[DD-r2SCANH with spin-orbit coupling] La3ScO6 (R-3): calculated E_gap = 6.56 eV
[HSE06] ZnGaPS (R3m): calculated E_gap = 2.76 eV